First-principles data

## gaseous RhS2⁻, singlet, anion of: rhodium disulfide
ωB97X-D3(BJ) results
remark: a ground state's spin is unsure; lacks the spin-orbit correction
centre-to-ligand Rh–S distance: 2.069 Å
S–Rh–S angle: 129 deg